First-principles data

According to DFT-HSE06, a pair made of a Si atom occupying a Ga lattice site and a Zn antisite on the Ga site in IGZO (P2/m) (Ga and Zn ordered in rows, charge +1, spin 1/2, about C1 symmetry, nucleus: In with 6 O at 2.16 to 2.23 Å, 4.63 Å from the atom with the most spin) (remark: the isotropic part lacks core polarization) has an indium-115 isotropic HFC constant of -16.7 MHz and an anisotropic ¹¹⁵In hyperfine interaction constant b (A∥ = a + 2b) of 0.42 MHz.
According to r²SCAN on HSE06 geometries, a pair made of a F atom occupying an O lattice site and a Mg atom occupying an In lattice site in bixbyite indium oxide (Ia$\bar{3}$) (charge +1, spin 1/2, on the In site with 6 O at a mean 2.18 Å, about C1 symmetry, nucleus: In with 6 O at 2.12 to 2.29 Å, 2.29 Å from the atom with the most spin) (remark: the isotropic part lacks core polarization) has an indium-115 isotropic HFC constant of -53.9 MHz and an anisotropic ¹¹⁵In hyperfine interaction constant b (A∥ = a + 2b) of -2.33 MHz.